{"formula": "10-cation-layer rutile (P42/mnm) TiO2(001) slab in vacuum", "case": "2×2 cell, with 2 NH3 taken up on each face per 84 Å² cell", "xc": "PBEsol on r²SCAN+rVV10 geometries", "remark": "not checked against measurements", "E_surf (mean of both faces, relative to the crystal and free NH3 at 0 K) [J m-2]": 0.86, "binding energy per adsorbed NH3 relative to the pristine film (negative for favorable binding) [eV]": -1.187}
{"formula": "methylated a-SiO2 slab modeling SiOCH, bearing 2.8 Si-CH3 groups and 1.4 OH groups per nm²", "case": "butyl(dimethylamino)dimethylsilane adsorbed, 1.45 nm² cell", "xc": "HSE06-D3(BJ)//r²SCAN+rVV10", "remark": "not checked against measurements; one patch of a glass that a learned potential made; the slab may have a lower form", "molecular E_ads, negative for exothermic adsorption [eV]": -1.14}
{"formula": "the gas-phase dissociative ionization e⁻ + MoO(NH2) → Mo(NH2)⁺ + O + 2 e⁻", "xc": "B2GP-PLYP-D3(BJ)//ωB97X-D3(BJ)", "remark": "not checked against measurements", "thermodynamic threshold (T = 0 K) [eV]": 13.48}
{"formula": "O vacancy near the interfaces of HfO2 over SiO2 on Si(001)", "case": "2.6 Å into the amorphous SiO2 from interface 1, the upper (001) face of Si against SiO2, total charge 0, reaction: among the atoms of Si-Si + HF, a step that breaks F-H and forms Hf-O, O-Hf, Si-H and Si-F", "xc": "HISS", "remark": "one path at one site in one model; a more direct path may be much lower; not checked against measurements", "transition-state energy relative to the isolated neutral site and gas-phase HF [eV]": 1.31}
{"formula": "Ge–H bond breaking by F⁻ attack on GeH(SiH3)F-H in water (cluster model for SiGe)", "case": "3 further explicit waters, etchant at 1 mol/L, associative path", "xc": "ωB97M-V/SMD//B3LYP-D4", "remark": "this method missed its lab check", "reactant complex (RC) electronic energy relative to infinitely separated reactants [kJ mol⁻¹]": -25.4, "ΔE_elec of TS1 (Ge–O formation, 2 H transfers) vs. separated reactants [kJ mol⁻¹]": 8.1, "electronic energy of the intermediate adduct with respect to the isolated reactants [kJ mol⁻¹]": -14.3, "electronic energy of the second transition state relative to the separated reactants (Ge-F forms, Ge-H breaks and 2 H transfers) [kJ/mol]": 98.3, "ΔEel(separated reactants → product complex) [kJ mol⁻¹]": -48.5}
{"formula": "gas-phase reaction SbBr3 + HF → SbFBr2 + HBr", "xc": "r²SCAN-D4//PBE0-D3(BJ)", "remark": "not checked against measurements; the barrier from the reactants' complex may be much higher", "single-step enthalpy barrier at 298 K from separated reactants [kJ mol⁻¹]": 41.1}
{"formula": "monoclinic ZrO2", "sg": "P21/c", "case": "Cu on Zr's site, charge 0, spin 1/2, about C1 symmetry, nucleus: Zr with 7 O at 2.05 to 2.28 Å, 2.11 Å from the atom with the most spin", "xc": "HSE06", "remark": "hardly checked against measurements for such a metal; the isotropic part lacks core polarization", "axial hyperfine parameter b of ⁹¹Zr (defined by A∥ = a + 2b) [MHz]": 0.59}
{"formula": "(22-43) twin–matrix interface in WC-type WC", "xc": "RPBE", "remark": "not checked against measurements", "work of separation of the interface [J m-2]": 3.73}
{"formula": "an O vacancy in amorphous Ga-Zn oxide (Ga:Zn = 2:1)", "case": "Fermi level at the conduction band minimum, against ½O2", "xc": "DD-PBE0", "remark": "a learned potential made the glass; not checked against measurements", "σ(E_f) over sites, q = +2 [eV]": 0.71, "σ(E_f) over sites, q = 0 [eV]": 0.35}
{"formula": "Al3Ni5", "sg": "Cmmm, no. 65", "case": "nickel-site vacancy, the 2a Ni site, with the a axis shorter than b", "xc": "r2SCAN", "defect relaxation volume (192-site supercell) [Å3]": -2.5, "minimum distance between the vacant lattice site and Al [angstrom]": 2.42}
{"formula": "H-precovered GaN(0001)", "case": "reaction Al(CH3)3(g) + H* → Al(CH3)2* + CH4(g) (exchange with a surface group; the molecule's C atom bonds to the surface group's H atom, and the rest of the molecule stays on the surface) at a surface Ga atom, H on three top atoms in four, 1.05 nm² cell", "xc": "r²SCAN+rVV10", "remark": "not checked against measurements; other bonds change too", "reaction energy after desorption of the gaseous product, relative to the separated reactants [eV]": -1.61, "product-complex energy relative to the separated reactants (products adsorbed, not yet desorbed) [eV]": -1.72, "energy of desorption of the gaseous product [eV]": 0.12}
{"formula": "the reaction Mo(CH2CHCH2)(CO)* → Mo(CO)* + CH2CHCH2* on Mo(111)", "xc": "RPBE//rev-vdW-DF2", "remark": "the saddle has no imaginary mode on a rigid slab; DFT didn't follow the whole path", "Ea from the adsorbed reactant [eV]": 0.82}
{"formula": "the aqueous equilibrium [Hf(OH)2(H2O)6]²⁺ + C3H4O4 ⇌ [Hf(C3H2O4)(H2O)6]²⁺ + 2 H2O", "case": "ligand, in any protonation state: malonate", "xc": "ωB97M-V/SMD//B3LYP-D4 with 12 explicit outer waters", "remark": "not checked against measurements, and ωB97M-V/SMD's mean absolute error on binding constants is 1.8 log units", "log K value for the reaction at 25 °C": 10.8, "ΔrG⦵(25 °C) [kJ mol⁻¹]": -61.7}
{"formula": "Al–Cl scission step Al(CH3CH(CH3)O)Cl(a) → Al(CH3CH(CH3)O)(a) + Cl(a) on the γ-TiAl(110) slab with Al termination", "xc": "harmonic transition-state theory on r²SCAN+rVV10//rev-vdW-DF2", "remark": "the same calculation in rev-vdW-DF2 missed its lab check on barriers; the slab's lower magnetic state isn't used", "log10 k_fwd (s⁻¹) at 200 °C": 3.3, "log10 k_fwd (s⁻¹) at 300 °C": 5.1, "log10 k_fwd (s⁻¹) at 400 °C": 6.3, "300 °C reverse rate constant per site at unit coverages, log10(k/s⁻¹)": 12.1}
{"formula": "amorphous Si30B8O72 (borosilicate glass, 4 B : 15 Si)", "case": "one Ar atom, at one cell's bottleneck, in a ring of 6 Si, 2 B and 8 O atoms, centred 2.02 Å from the nearest atom of the undisturbed glass, closest contact Ar to O 2.57 Å, at the transition state", "xc": "r²SCAN+rVV10", "remark": "the glass is a bond-switching model", "highest harmonic vibrational wavenumber of the guest in the rigid glass [cm⁻¹]": 260, "2nd highest harmonic vibrational wavenumber of the guest in the rigid glass [cm⁻¹]": 140}
{"formula": "m-hafnia", "case": "interstitial hydrogen atom, net spin 0 μB at charge +1 and 1 μB at charge 0, in a metastable form at charge 0", "xc": "r2SCAN", "remark": "one charge is never the lowest (negative U); one charge would lose its carrier to a band; such energies were too low in their lab check", "Franck-Condon photoionization energy for electron release from charge 0 [eV]": 0.76}
{"formula": "adsorbed NH2NH on the iridium (111) surface already bearing 1.9 methylcyclopentadienyl groups per square nanometer", "case": "1.61 nm² cell", "xc": "RPBE//rev-vdW-DF2", "remark": "the same calculation in rev-vdW-DF2 missed its lab check on clean surfaces", "energy of formation from NH3(g) and H2(g) [eV]": 2.07}
{"formula": "gas-phase electron-impact dissociative ionization SiF2ClBr + e⁻ → F⁺ + SiFClBr + 2e⁻", "xc": "B2GP-PLYP-D3(BJ)//ωB97X-D3(BJ)", "remark": "not checked against measurements", "thermodynamic threshold (T = 0 K) [eV]": 23.98}
{"formula": "sigma-5 (310)[001] symmetric tilt grain boundary in fcc Rh with S impurity", "case": "most stable site, one solute atom per 0.91 nm²", "xc": "r2SCAN", "distance from the S solute to the nearest Rh atom [angstrom]": 2.25, "Bader charge of solute S [e]": -0.35, "V_Voronoi of the S solute [Å3]": 11.9}
{"formula": "glassy SiO_x at x = 1.5 (Si44O66 structural model)", "case": "reaction Si-Si + NH3 → Si-NH2 + H-Si of one molecule with one Si-Si bond, at one 2.42 Å bond picked for a low transition state, with the attacked Si bonded to 2 O and 2 Si, and the leaving Si to 2 O and 2 Si at angles of 101°, 105° and 125° to the bond", "xc": "r²SCAN+rVV10", "remark": "the glass is a bond-switching model; the search may have missed a lower form", "computed Eg(Γ) at the transition state [eV]": 1.64}
{"formula": "the gas-phase dissociative ionization e⁻ + Mo(vinyl)F5 → MoF5 + C2H3⁺ + 2 e⁻", "xc": "r²SCAN-D4//ωB97X-D3(BJ)", "remark": "not checked against measurements", "thermodynamic threshold (T = 0 K) [eV]": 10.34}
{"formula": "amorphous InGaZnO4 (cooled at 3 K/ps)", "case": "hydroxyl's O at interstitial H (charge +1)", "xc": "LAK ΔSCF on r²SCAN geometries", "remark": "a learned potential made the glass; some sites include a lasting rearrangement of the glass", "1σ width of the O 1s core-level shift (CLS) distribution for 26 sites [eV]": 0.29}
{"formula": "clean Ru(0001) surface", "case": "band of the antisymmetric deformation of CH3 bonded to Si (mixed with the antisymmetric deformation of CH3 bonded to Ru and Si; 2 modes per cell) at the reacting site before the step Cl* + SiMe3* → SiMe3Cl (earlier: SiMe3Cl dissociates at its bond to Cl), 1.0 nm² cell", "xc": "r²SCAN+rVV10", "remark": "not checked against measurements", "per-cell infrared absorption intensity for light polarized normal to the surface [km/mol]": 0.1}
{"formula": "an isolated pair of neutral Nb and Ba atoms", "case": "lowest electronic state found, relative to the separate atoms", "xc": "scalar-relativistic CCSD(T)", "remark": "not checked against measurements", "interaction energy at a separation of 1.5 Å [eV]": 36.56, "interaction energy at a separation of 1.6 Å [eV]": 23.80, "interaction energy at a separation of 1.8 Å [eV]": 9.431, "interaction energy at a separation of 2 Å [eV]": 2.962, "interaction energy at a separation of 2.2 Å [eV]": 0.457}
{"formula": "single Cs atom on unsupported graphene with a six-carbon hole (one ring) functionalized with F, one per rim atom on all 6 rim atoms", "case": "at the transition state for passing through", "xc": "r²SCAN+rVV10", "out-of-plane distance from the center plane of the sheet [angstrom]": 0.00, "Bader charge on the Cs atom [e]": 0.92, "minimum Cs–F distance [angstrom]": 2.63, "minimum Cs–C distance [angstrom]": 3.15, "deformation energy of the sheet [eV]": 3.34}
{"formula": "gaseous ZrBr3", "case": "name: zirconium tribromide", "xc": "ωB97M-V without VV10//ωB97X-D3(BJ)", "remark": "not checked against measurements", "average static electronic dipole polarizability [Å3]": 16.1}
{"formula": "dissociative attachment of a free electron to SI2 (gas phase, products SI⁻ and I)", "xc": "CCSD(T)//ωB97X-D3(BJ)", "remark": "not checked against measurements", "thermodynamic threshold (T = 0 K) [eV]": -1.01}
{"formula": "osmium", "sg": "P6_3/mmc, no. 194", "case": "unsupported (10-10) film with a thickness of 3.09 nm, made, 26 atomic layers, both faces Os-terminated and cut 0.79 Å above the next layer, 300 K, current along [1-210]", "xc": "PBEsol on rescaled r²SCAN geometries", "remark": "not checked against measurements; functionals differ widely on its moments", "width-normalized ballistic conductance [G₀/nm]": 44.7, "ballistic Landauer conductance per cross-sectional area G/A [×10¹⁵ S/m²]": 1.13, "Sharvin conductance per unit area relative to the bulk value": 0.948, "conductivity normalised by its bulk value at the same constant τ": 0.799}
{"formula": "scandium trialuminide", "sg": "Pm-3m, no. 221", "case": "scandium self-interstitial, having pushed one Al off its site", "xc": "r²SCAN + defect scattering theory", "remark": "not checked against measurements; less reliable, as a host atom has left its site", "Δρ0/c in the dilute limit [μΩ cm per at.%]": 26.8}
{"formula": "Σ21 (111) twist grain boundary in fluorite NiSi2", "xc": "r2SCAN", "site-to-nucleus distance of the largest interstitial site [angstrom]": 2.33}
{"formula": "cobalt disilicide", "case": "(113) slab, fluorite structure, unreconstructed, terrace ending in a whole Si-Co-Si layer, vicinal to (111), lowest-energy edge termination in PBEsol at midway chemical potentials, whose least coordinated atom is Si with 5 neighbours, with 1 more Si atom per period than the crystal and its terraces would have", "xc": "RPBE on rescaled PBEsol geometries", "remark": "not checked against measurements", "work function φ [eV]": 4.63}
{"formula": "Cl adatom on a freestanding GaSe monolayer", "xc": "rev-vdW-DF2", "remark": "not checked against measurements", "binding energy of the free neutral atom to the sheet (positive if bound) [eV]": 1.27}